With SCAN, we obtain for a neutral O vacancy (next to 1 Si) in Zr2SiGeO8 (C2) (24-atom cell, from the pure elements) (remark: doubtful: it includes the strain energy of another functional's geometry) an E_form of 6.37 eV.
With PBEsol, we obtain for neutral interstitial H in cubic Laves phase LuAl2 (Al-rich case, periodic cell with 24 atoms) an E_form of -0.02 eV.